First-principles data

## In2AlBAs4 (Amm2), +0.75% biaxial strain in the (001) plane
r²SCAN results
computed energy band gap: 0.00 eV

## monoclinic As4 Li6 Lu1 Y1 (C2/m), +2% biaxial strain in the (100) plane
HSE results
remark: without LO-TO splitting
highest Γ-point phonon frequency: 444 cm⁻¹

## tetragonal N1 O5 V1 (P4/nmm)
PBEsol+U+D3(BJ)-ATM results
remark: without LO-TO splitting
highest Γ-point phonon frequency: 1029 cm⁻¹

## orthorhombic Cd2 S2 Te1 Zn1 (Imm2)
GW (G0W0 from PBEsol) results
computed energy band gap: 1.16 eV